Simulation summary

* reaction Al(CH3)2BrCl* + TiBr3* → Ti(CH3)Br3* + Al(CH3)BrCl* on the Al-terminated Al3Ti(110) surface: harmonic transition-state theory on rev-vdW-DF2 (remark: this method missed its lab check on barriers; the program warned about an electronic state; the saddle is only one stage's, and another may be higher; DFT didn't follow the whole path) log10 of the forward rate constant in s⁻¹ (200 °C, per site at unit coverages) 2.4, log10 of the forward rate constant in s⁻¹ (300 °C, per site at unit coverages) 4.1, log10 of the forward rate constant in s⁻¹ (400 °C, per site at unit coverages) 5.2
* amorphous SiO2 with 4.1 OH per nm², reaction O-H* + MoCl5 → O-MoCl4* + HCl at a full inhibitor layer of butyltrihydroxysilane (bound by Si(nBu)(OH)3 + H* → SiC4H11O2* + H2O; 2.8 per nm²), 1.45 nm² cell: r2SCAN+rVV10 (remark: one patch of a glass that a learned potential made; the slab has a lower form) Bader charge of the reacting O atom at the transition state -1.37 e, Bader charge of the reacting H atom at the transition state 0.50 e, Bader charge of the reacting Mo atom at the transition state 2.18 e, Bader charge of the reacting Cl atom at the transition state -0.46 e
* the reaction Co(CO)2* → Co(CO)* + CO* on Co(0001): optB88-vdW//rev-vdW-DF2 (remark: the same calculation in rev-vdW-DF2 missed its lab check) activation barrier from the adsorbed reactant 0.29 eV
* α-Al2O3 (R-3c), interstitial Fe, charge +3, spin 1/2, about Ci symmetry, nucleus: Fe with 6 O at 1.88 to 1.89 Å and 2 Al at 2.27 Å, part of the defect and with the most spin: HSE (remark: transition-metal guests' couplings missed their lab check; the orbital term is left out, and may be large) isotropic ⁵⁷Fe hyperfine coupling a -14.2 MHz, axial ⁵⁷Fe hyperfine coupling b (A∥ = a + 2b) 16.2 MHz
* argutite (GeO2), F(O)–V(Ge), charge -2, spin 1/2, about Cs symmetry, nucleus: O with 3 Ge at 1.87 to 1.92 Å, 2.65 Å from the atom with the most spin, mean of 2 alike: HSE net p spin on the atom (in its PAW sphere) 0.015 electrons
* CuCl(110), reaction Cu* + Cl* + NH3(g) → Cu vacancy + Cu(NH2)(g) + HCl(g) at a top Cu atom (originally bonded to 3 Cl), 1.60 nm² cell: r2SCAN+rVV10 (remark: this method missed its lab check on which materials etch; the whole slab distorted, so it may not be the real surface) overall reaction energy per atom removed 4.58 eV
* gas-phase dissociation GeMe(OMe)2⁺ → Ge(OMe)2⁺ (rearranged) + CH3: ωB97M-V//ωB97X-D3(BJ) (remark: not checked against measurements) dissociation energy at 0 K 3.22 eV
* excess Cu atom in non-crystalline Ta75Si25, seeded in the largest open-volume sites and relaxed, site-averaged: r²SCAN (remark: this method missed its lab check; a learned potential made the glass; some hops don't start from their lowest state; single hops understate the barrier to diffusion) barrier of the easiest single hop 0.97 eV, solution energy at the easiest hop's saddle (against bulk Cu) 1.73 eV
* the reaction Ni(C2H5)Cl* → Ni(C2H4)Cl* + H* on Al/Ni-terminated NiAl(110): r2SCAN+rVV10//rev-vdW-DF2 (remark: this method puts whole depositions too far uphill) reaction energy (each species adsorbed separately) -0.22 eV
* Mo((CH3)3CN)(N(CH3)2)2 adsorbed on Mo(321): RPBE//rev-vdW-DF2 (remark: the same calculation in rev-vdW-DF2 missed its lab check) formation energy (against Mo(s), CH4(g), NH3(g) and H2(g)) 7.54 eV
* SrTiO3 in its perovskite form, -0.5% biaxial strain in the (110) film plane, Cm symmetry, axes of the pseudocubic cell with a ≤ b: r2SCAN+rVV10 (remark: not checked against measurements; its symmetry isn't settled) lattice constant a 3.894 Å, lattice constant b 3.896 Å, lattice constant c 3.878 Å, volume per formula unit 58.82 Å³, mean bond angle at the anions that join octahedra 172.9 degrees, largest deviation of a cell angle from 90° 0.5 degrees
* N on O's site in amorphous In-Ga-Zn oxide (In:Ga:Zn = 2:1:2): HISS (remark: a learned potential made the glass; not checked against measurements, and a related check on crystals missed; a single hole may be bound too weakly) standard deviation over sites of the transition level (+1/0) 0.51 eV, standard deviation over sites of the transition level (0/-1) 0.43 eV, standard deviation over sites of the transition level above valence band (+1/0) 0.52 eV, standard deviation over sites of the transition level above valence band (0/-1) 0.45 eV
* Si-Si cleavage reaction between F⁻(aq) and the Si(OH)3-SiH3 cluster model of silicon, 1 further explicit water, etchant at 1 mol/L, associative path: DLPNO-CCSD(T)/CBS//B3LYP-D4 plus ωB97M-V/SMD solvation (remark: this method missed its lab check; with so few waters the separated reactants lie too high, so the etchant seems too reactive) Gibbs energy of the reactant complex relative to the separated reactants (25 °C) -14.4 kJ/mol, Gibbs energy of the first transition state relative to the separated reactants (Si-F forms, 25 °C) 5.3 kJ/mol, Gibbs energy of the intermediate relative to the separated reactants (adduct, 25 °C) -14.3 kJ/mol, Gibbs energy of the second transition state relative to the separated reactants (Si-Si breaks and H transfer, 25 °C) -4.1 kJ/mol, Gibbs energy of the product complex relative to the separated reactants (25 °C) -118.8 kJ/mol
* bare RuAl(110) surface, surface Ru atom (bonded to 6 Al and 4 Ru, and to O of the adsorbate; 0.1 Å above the adsorbate-free surface's top heavy atom) beside intact adsorbed SiMe3(OMe), adsorbed at an areal density of 1.00/nm²: PBEsol ΔSCF on r2SCAN+rVV10 geometries (remark: its lab check passed, but had no case like this; at best metastable, as a reacted form is lower) core-level Ru 3d5/2 binding-energy shift (relative to the substrate's own line) 0.09 eV
* vacant O site near the junction of SiO2 with the (110) surface of Si, within a-SiO2, 0.6 Å beyond interface 2, first shell of 2 Si: HSE (remark: one site in one model; this method missed its lab check) isotropic Si-29 hyperfine coupling of the atom with the most spin (charge state +1) -238.1 MHz
* reaction 2 Ru(chd)(CO)3(g) + Si3H8(g) → Ru2Si3(s) + 2 C6H6(g) + 6 CO(g) + 6 H2(g), chd: 1,3-cyclohexadiene: ωB97M(2) with measured sublimation enthalpies and rev-vdW-DF2's formation energy of the solid (remark: the same calculation in ωB97M-V missed its lab check) reaction enthalpy at 298 K 0.10 eV